{"compound": "KLiPuO3", "space_group": "P21/m", "method": "r2SCAN+U", "plutonium site moment [μB]": 3.50}
{"compound": "FeCo10B3", "space_group": "No. 225", "method": "r2SCAN", "iron site moment [μB]": 3.12, "boron site moment [μB]": -0.12}
{"compound": "Ti2Co2Ni", "space_group": "No. 63", "method": "r2SCAN", "nickel site moment [μB]": -0.04}
{"compound": "FrAmSe4", "space_group": "No. 125", "method": "r2SCAN+rVV10", "americium site moment [μB]": 6.12, "selenium site moment [μB]": -0.06}
{"compound": "MnRhO4", "space_group": "No. 109", "method": "r2SCAN+U", "manganese site moment [μB]": 2.63, "rhodium site moment [μB]": -0.46}
{"compound": "CoPt2Cu", "space_group": "No. 166", "method": "r2SCAN", "cobalt site moment [μB]": 2.12, "platinum site moment [μB]": 0.21, "copper site moment [μB]": 0.03}
{"compound": "Sr2Rh3Pt", "space_group": "No. 166", "method": "r2SCAN", "rhodium site moment [μB]": 0.07}
{"compound": "CoNi4Cu", "space_group": "P4/mmm", "method": "r2SCAN", "cobalt site moment [μB]": 1.98}
{"compound": "CoNi2Rh", "space_group": "No. 40", "method": "r2SCAN", "cobalt site moment [μB]": 2.13, "rhodium site moment [μB]": 0.94}
{"compound": "C18H38FeN14Ni", "space_group": "No. 2", "method": "r2SCAN+rVV10", "nickel site moment [μB]": 1.59}
{"compound": "FeTi5N6", "space_group": "No. 12", "method": "r2SCAN", "iron site moment [μB]": 3.31}
{"compound": "Na2CuMnS4", "space_group": "No. 5", "method": "r2SCAN", "copper site moment [μB]": -0.22, "manganese site moment [μB]": 2.42}
{"compound": "Cu3CoCl2F6", "space_group": "No. 12", "method": "r2SCAN+U", "cobalt site moment [μB]": -2.64, "chlorine site moment [μB]": 0.12}
{"compound": "CsCr(PO4)2", "space_group": "No. 147", "method": "r2SCAN+U", "chromium site moment [μB]": 1.57}
{"compound": "K3Pu2ZrSe6", "space_group": "C2/m", "method": "r2SCAN+rVV10", "plutonium site moment [μB]": 5.00, "zirconium site moment [μB]": 0.27}
{"compound": "CuRhF6", "space_group": "No. 163", "method": "r2SCAN", "copper site moment [μB]": 0.99, "rhodium site moment [μB]": 0.34, "fluorine site moment [μB]": 0.10}